First-principles data

Crystal; Space group; System; Method; Remark; Result
interfacial F in the Cu(111)/N-TaN(0001) coincidence interface (N-terminated TaN, WC structure type); -; areal solute density 1/0.66 nm⁻², commensurate 4:3 surface cells, θ = 30°, ε(TaN) = -0.6%, -0.6%; r2SCAN; "not checked against measurements; an idealized interface, with no sites tried inside the TaN; the fracture surfaces are metastable; the host has moments that may be an artifact"; free-surface segregation energy from a substitutional site in bulk Cu (negative if bound) (solute on the Cu fracture surface) -2.43 eV
β-gallium oxide; -; P substitutional on O, on the O site with 4 Ga neighbours at a mean 2.01 Å, and after taking an electron on the O site with 3 Ga neighbours at a mean 1.87 Å, net spin 0 μB at charge +7 and 1 μB at charge +6; HSE06; "it has rearranged away from the named sites; the same atoms are lower as another defect; one charge is never the lowest (negative U); an unsure charge correction; one vibration describes it poorly; from an extrapolated curve; such barriers missed their lab check, and real ones can be far lower"; "classical capture barrier from the configuration-coordinate curves (electron capture at charge +7) 0.01 eV; Marcus capture barrier (electron capture at charge +7) 0.00 eV"
ferroelectric orthorhombic hafnium oxide; -; Sr substitutional on Hf, overall spin moment 0 μB when the defect charge is 0, 1 μB when it is -1; HSE06; one charge is never the lowest (negative U); "mass-weighted displacement ΔQ between the charge states (0/-1) 6.86 amu^½ Å; largest displacement of an atom between the charge states (0/-1) 0.48 Å"
β-silicon nitride; P63/m, #176; pair made of a B substitutional on Si and a N monovacancy, 3-fold Si-coordinated N site, mean distance 1.73 Å, total magnetic moment 1 μB for q = -1 and 0 μB for q = -2; DD-r2SCAN; "one charge is never the lowest (negative U); the pair isn't bound at some charges; such values missed their lab check"; "vertical photoionization energy (electron release from charge -2) 3.85 eV; vertical emission energy if radiative (hole capture at charge -2) 3.10 eV"
indium phosphide; -; P interstitial, q = 0, point group Cs; HSE06 at r2SCAN's lattice; -; bond length P-P (at the defect, 64-site cell, one k-point) 2.138 Å
eclipsed parallel GaS bilayer (AbbA AbbA stacking); -; compressed along the stacking direction at 1 GPa, stacking written bottom first, anions in caps; rev-vdW-DF2; not checked against measurements; "energy (enthalpy) relative to AbbA BccB stacking 104.78 meV per unit cell; interlayer spacing between the facing atomic planes 3.552 Å"
O at a subsurface interstitial site of Ir(100); -; 1.7 O/nm², most stable site at depth ≤ 2.15 Å; rev-vdW-DF2; the real surface reconstructs, unlike this one; "largest displacement of a host atom 0.66 Å; strain energy of the host lattice 2.42 eV"
cubic sodium chloride; Fm-3m, #225; under uniaxial tension along [100], all other stress components relaxed; r2SCAN; -; "volume change (at 1% tensile strain) 0.7 %; volume change (at 2.5% tensile strain) 1.7 %; volume change (at 5% tensile strain) 3.5 %; volume change (at 7.5% tensile strain) 5.3 %; volume change (at 8.1% tensile strain) 5.8 %; volume change (at 8.8% tensile strain) 6.3 %"
bare Cu(111); -; "C atom (in C8H8O2Ru; bonded to H, 2 C and Ru; one of 4 alike) of reacted tricarbonyl(1,3-cyclohexadiene)ruthenium (split into C8H8O2Ru (on Cu) and CO (on Cu)), coverage 1.14 per nm²"; r2SCAN ΔSCF on r2SCAN+rVV10 geometries; "not checked against measurements; other products may be lower"; "core-level C 1s binding-energy shift (relative to C bonded to H, 2 C and Ru in gaseous Ru(chd)(CO)3, a mean over 4 such atoms, after adding the adsorbate-free surface's work function) -1.76 eV; initial-state part of the C 1s shift (relative to C bonded to H, 2 C and Ru in gaseous Ru(chd)(CO)3, a mean over 4 such atoms, after adding the adsorbate-free surface's work function) 0.57 eV; final-state (screening) part of the C 1s shift (relative to C bonded to H, 2 C and Ru in gaseous Ru(chd)(CO)3, a mean over 4 such atoms, after adding the adsorbate-free surface's work function) -2.33 eV"
O vacancy near the o-HfO2(100)/a-SiO2 interface; -; 4.6 Å into the amorphous SiO2 from interface 2, at a site bonded to 2 Si, Fermi level at the VBM of orthorhombic HfO2, against O2 molecules; r2SCAN; "one site in one model; not converged with the cell's size; not checked against measurements"; formation energy (charge +2) 2.63 eV
Be on Ta's site in amorphous TaC; -; mean over sites; PBEsol on r2SCAN geometries; "not checked against measurements; a learned potential made the glass; some hops don't start from their lowest state; only 2 sites gave a value; sites were chosen for an easy hop of the host's atom"; barrier to hop into a neighbouring Ta vacancy 0.26 eV
aluminum nitride; -; pair made of a N interstitial and a N interstitial, charge -1, spin 1/2, about C1 symmetry, nucleus: N with 4 Al at 1.82 to 1.95 Å, 2.39 Å from the atom with the most spin; HSE06; -; "isotropic ¹⁴N hyperfine coupling a 7.54 MHz; axial ¹⁴N hyperfine coupling b (A∥ = a + 2b) 2.98 MHz; quadrupole coupling eQVzz/h of ¹⁴N -1.10 MHz; field-gradient asymmetry η 0.40; net spin on the atom (in its Voronoi cell) 0.054 electrons; net s spin on the atom (in its PAW sphere) 0.003 electrons"
germanium; -; pair made of a substitutional B impurity and a substitutional N impurity, at the measured lattice, charge 0, C3v symmetry, local vibrational mode: the 3rd highest of 3; r2SCAN; -; "share of the mode's kinetic energy (on the defect's B) 0.88; share of the mode's kinetic energy (on a Ge 2.08 Å from the defect's B, the highest in share of 3 such) 0.02; share of the mode's kinetic energy (on a Ge 2.08 Å from the defect's B, the 2nd highest in share of 3 such) 0.02; share of the mode's kinetic energy (on a Ge 2.08 Å from the defect's B, the 3rd highest in share of 3 such) 0.02; angle of the motion from a ⟨111⟩ direction (for the defect's B) 0 degrees"
Ni(CO)* → Ni* + CO* (NiSi2(111), Si-terminated, precovered with 10.4 Si nm⁻²); -; 1.15 nm² of surface per periodic cell; harmonic transition-state theory on r2SCAN+rVV10//rev-vdW-DF2; "the same calculation in rev-vdW-DF2 missed its lab check on clean surfaces' barriers; the surface itself rearranges"; "log10 of the forward rate constant in s⁻¹ (200 °C) -2.9; log10 of the forward rate constant in s⁻¹ (300 °C) -0.3; log10 of the forward rate constant in s⁻¹ (400 °C) 1.6; log10 of the backward rate constant in s⁻¹ (300 °C, per site at unit coverages) 9.0"
clean IrO2(110) slab; -; "etch step *OH + *OH → *O + H2O(g) (H2O forming from OH and a neighbouring OH; once the site has reacted with 2 HCl), simulation cell with a 1.20 nm² cross-section parallel to the surface"; RPBE//r2SCAN+rVV10; "not checked against measurements; a better way to the gas may need less; a structure isn't fully relaxed; its electronic state is in doubt"; desorption energy of the gaseous product 1.23 eV
cubic rhodium aluminide; Pm-3m, #221; freestanding 5.05-nm-thick (110)-oriented thin film, number of atomic layers N = 24; PBEsol on rescaled r2SCAN geometries; not checked against measurements; "excess energy over the bulk crystal (0 K) 0.065 eV/atom; excess energy per nominal surface area (0 K) 2.01 J/m²"